Simulation summary

formula	case	theory	remark	shorter forming-or-breaking Ru-C distance at the TS [Å]	longer of the two Ru-C distances involved in the reaction at the transition state [Å]
bare Ru(0001)	reaction Ru(chd)(CO)3 → Ru(chd)(CO)2* + CO* (Ru(chd)(CO)3 = tricarbonyl(1,3-cyclohexadiene)ruthenium) at a full inhibitor layer of acetylacetone (enol) (bound by Hacac → C5H7O2* + ½ H2; 2.5 per nm²), 1.57 nm² cell	r²SCAN+rVV10	the inhibitors move aside, over an unknown barrier	1.89	2.62